Computed values

diamond cubic Si (Fd-3m, #227), C–N defect pair (C_{Si}–N_{i}), charge 0, spin 1/2, about C1 symmetry, nucleus: Si with 1 N at 1.73 Å, 1 C at 1.91 Å and 1 Si at 2.37 Å, with the most spin
functional: DD-PBE0 on HSE06 geometries
atomic spin population (Voronoi partitioning): 0.379 electrons

clean ruthenium (0001) surface, reaction NH3 → NH2* + H*, 1.01 nm² supercell
functional: RPBE//r2SCAN+rVV10
remark: not checked against measurements
final-state energy with products adsorbed, relative to reactants at infinite separation: -0.62 eV

near-interfacial V_O in an amorphous SiO2/InGaZnO4 bilayer, both layers amorphous, 3.3 Å into the amorphous InGaZnO4 from interface 1, total charge +2, reaction: H in the O vacancy + H on a nearby anion → the vacancy + H2
functional: r2SCAN + harmonic transition-state theory
remark: one path at one site in one model; only H's modes are counted; no tunnelling; not checked against measurements
H/D KIE for the forward step at 125 °C: 2.4
H/D KIE for the forward step at 400 °C: 1.8
kH/kD for the reverse reaction at 125 °C: 2.6
kH/kD for the reverse reaction at 400 °C: 2.2

WH2 adsorbed on W(110)
functional: rev-vdW-DF2
remark: this method missed its lab check
formation energy using bulk tungsten and the gas-phase H2 molecule as references: -0.16 eV

monoclinic Mo2SbS2 (P2_1/m, #11), DFT-r2SCAN optimised structure, b0 < a0 < c0
functional: PBEsol
ρλ product (constant mean free path, from the direction-averaged conductivity): 27.7 ×10⁻¹⁶ Ω m²

H-terminated Si(001)-(2×1) except at the reaction site, reaction Ge2H6(g) → GeH3* + GeH3* (dissociative adsorption) at the two atoms of one dimer (bare Ge and bare Ge), 2.36 nm² surface cell
functional: r2SCAN+rVV10
ZPE correction to the activation barrier, relative to the adsorbed state: 0.02 eV
zero-point correction to ETS, with the separated reactants as the zero of energy: 0.03 eV
zero-point correction to E_ads before reaction: 0.01 eV
ZPE correction to the reaction energy, separated reactants → product: 0.03 eV

MnP-type RhSi(011) slab with one Mg-for-Si substitution 2.6 Å from its Si-terminated surface, lattice constants ordered b < a < c
functional: rev-vdW-DF2
remark: this method missed its lab check on pure metals
substitution energy of Mg for Si relative to bulk Mg and bulk Si: 1.21 eV
ΔE_seg (this site minus the equivalent site at 4.2 Å depth): -0.28 eV

a-InGaZnO4 (cooling rate 3 K/ps), Ga atom (bonded to 5 O; 3.74 Å from the defect) at interstitial H (charge -1; as H on metal; nearest metals Ga at 1.6 Å, In at 2.1 Å, Zn at 2.6 Å, Zn at 3.2 Å and Zn at 3.3 Å)
functional: LAK on r2SCAN geometries
remark: such values missed their lab check; a learned potential made the glass; usually not the lowest form at this charge; includes a lasting rearrangement of the glass
⁷¹Ga QCC (C_Q): 22.9 MHz

a-SiO2 (4.1 OH/nm²), reaction O-H* + MoCp2H2 → O-MoH(C5H5)2* + H2 (MoCp2H2 = bis(cyclopentadienyl)dihydridomolybdenum) at a full inhibitor layer of bis(dimethylamino)dimethylsilane (bound by SiMe2(NMe2)2 + H* → SiC4H12N* + C2H7N; 2.1 per nm²), 1.45 nm² supercell
functional: ωB97M-V//r2SCAN+rVV10
remark: not checked against measurements; a spectator ligand has slipped on or left its metal; an unconfirmed saddle; one patch of a glass that a learned potential made; the slab has a lower form
saddle-point energy relative to the isolated reactants: 2.28 eV
Ea from the adsorbed state: 3.18 eV
ΔETS, inhibited minus uninhibited surface, each at its best site: 2.08 eV

Nb2SnC MAX phase (P63/mmc)
functional: r2SCAN + spin-orbit coupling + Boltzmann transport
remark: the same calculation in r2SCAN missed its lab check
electron-phonon resistivity at 373 K along [100]: 19.0 uOhm cm
electrical resistivity due to phonon scattering at 373 K, current along c: 42.9 uOhm cm
phonon-limited electrical resistivity at 373 K, averaged over directions: 23.3 uOhm cm

HfSiO4 glass, reaction Hf-O + H2O → Hf-OH + H-O of one molecule with one Hf-O bond, lowest located in a site search for this bond type
functional: PBE0-D3(BJ) on r2SCAN+rVV10 geometries
remark: barely checked against measurements; a learned potential made the glass; probably about 0.2 eV too low, to judge by coupled cluster on molecules; the search is unsure in glasses with a metal; the molecule may have easier ways to react; the attacked bond doesn't fully break
E(TS) − E(free molecule) − E(empty glass): -0.65 eV

aminated monoclinic HfO2(001), with 3.8 bridging NH2 and 3.8 bridging OH per nm², recoil ejection of OH from the surface, COM kick to OH along the outward normal, 2 O-Hf bonds to slab, group's O at depth 1.69 Å from topmost atom, A_cell = 1.06 nm², T = 0 K
functional: PBEsol on r2SCAN geometries
remark: not checked against measurements
energy required to fully detach neutral OH without re-optimisation of either fragment: 6.92 eV